crystal & system & theory & remark & result \\
\hline
gaseous CH2(SiH3)2 & name: 1,3-disilapropane & ωB97X-D3(BJ) & - & bond distance d(Si–H) 1.485 angstrom; bond distance d(C–Si) 1.869 angstrom; bond distance d(C–H) 1.095 angstrom \\
an O vacancy with added 2 H near the interface of HfO2/SiO2 on Si0.75Ge0.25(001) strained to Si & 0.1 Å into the amorphous SiO2 from interface 1, the upper (001) face of Si0.75Ge0.25 against SiO2 & r²SCAN & one site in one model; this method missed its lab check & Si–H interatomic distance, q = 0 1.494 angstrom; harmonic Si–H stretching wavenumber in charge state 0 2121 cm⁻¹; Si-H stretch wavenumber with anharmonic correction, charge 0 2037 cm⁻¹; harmonic Si-D stretching-mode wavenumber in the 0 charge state 1526 cm⁻¹; anharmonic Si-D LVM wavenumber, q = 0 1482 cm⁻¹ \\
Si DB (back bonds: 2 Si, 1 O) + H near the Al₂O₃/Si(001) interface & 0.6 Å into the silicon from its upper (001) interface with Al₂O₃ (interface 1) & r²SCAN & one site in one model; this method missed its lab check & Si–H interatomic distance, q = 0 1.476 angstrom; harmonic Si–H stretching wavenumber in charge state 0 2258 cm⁻¹; Si-H stretch wavenumber with anharmonic correction, charge 0 2193 cm⁻¹; harmonic Si-D stretching-mode wavenumber in the 0 charge state 1624 cm⁻¹; anharmonic Si-D LVM wavenumber, q = 0 1591 cm⁻¹ \\
regular Si-Si bond with added 2 H near the interface of SiO2 on Si(001) (model 2) & Si side of interface 1, d = 1.9 Å & r²SCAN & one site in one model; the defect moves or rebonds away from this site; this method missed its lab check & Si–H interatomic distance, q = 0 1.490 angstrom; harmonic Si–H stretching wavenumber in charge state 0 2170 cm⁻¹; Si-H stretch wavenumber with anharmonic correction, charge 0 2097 cm⁻¹; harmonic Si-D stretching-mode wavenumber in the 0 charge state 1561 cm⁻¹; anharmonic Si-D LVM wavenumber, q = 0 1524 cm⁻¹ \\